DFT results

Crystal	System	Theory	Remark	Core-level In 3d binding-energy shift (relative to its element's mean in the defect-free film) [eV]
amorphous InGaZnO4 with a low mass density of 4.75 g cm⁻³	In atom (neighbours O at 2.02, 2.12 and 2.14 Å; H at 1.75 Å; nearest metal Zn at 2.97 Å; 1.75 Å from the defect) at an O vacancy holding one H (charge +1; as H on metal; the missing O was bonded to 2 In and 1 Zn; nearest metals In at 2.1 Å, Zn at 2.5 Å, In at 2.6 Å, Zn at 2.9 Å and Zn at 3.7 Å)	HSE06 ΔSCF on r²SCAN geometries	not checked against measurements; a learned potential made the glass; without the cell's charged background, about 0.2 eV higher per unit of positive charge	0.53